Ba2Mg(NH2)6 [R-3] | r²SCAN | density 3.09 g/cm³ | energy above competing phases 26 meV/atom | cohesive energy 3.56 eV/atom
hexagonal As1 K3 [P63/mmc, No. 194], (21-30)-oriented surface | r2SCAN+rVV10 | surface energy 0.3 J/m²